{"compound": "interstitial H in amorphous In-Ga-Zn oxide (In:Ga:Zn = 2:1:1)", "system": "charge -1, with H bonded to In at 1.90 Å, In at 1.98 Å, and 2.52 Å from the nearest O", "method": "r2SCAN", "remark": "a learned potential made the glass; this method's wavenumbers just missed their lab check", "highest harmonic wavenumber of H [cm-1]": 1237, "Bader charge of H [e]": -0.41}